Calculated properties

crystal & symmetry & theory & result \\
\hline
Sr₃Mg₂Cu₄ & C2/m & r²SCAN & N_4d(E_F) of Sr in states/(eV·Sr atom) 0.65; N_3d(E_F) of Cu in states/(eV·Cu atom) 0.057 \\
Ni2Cu3Ga8 & Cmmm & r²SCAN & N_3d(E_F) of Ni in states/(eV·Ni atom) 0.30; N_3d(E_F) of Cu in states/(eV·Cu atom) 0.080; N_4s(E_F) of Ga in states/(eV·Ga atom) 0.052; N_4p(E_F) of Ga in states/(eV·Ga atom) 0.26 \\
BaPt2Ga5 & Immm & r²SCAN & N_5d(E_F) of Ba in states/(eV·Ba atom) 0.23; N_5d(E_F) of Pt in states/(eV·Pt atom) 0.18; N_4s(E_F) of Ga in states/(eV·Ga atom) 0.046; N_4p(E_F) of Ga in states/(eV·Ga atom) 0.23 \\
Nb₂VB₄ & Immm & r²SCAN & N_4d(E_F) of Nb in states/(eV·Nb atom) 0.53; N_3d(E_F) of V in states/(eV·V atom) 1.22; N_2p(E_F) of B in states/(eV·B atom) 0.060 \\